## Ge3Se5O (space group P1)
DFT (LDA) results
remark: doubtful: it includes the strain energy of another functional's geometry
energy of mixing from GeO2 and GeSe2 in the P3121 structure: 39.68 meV/atom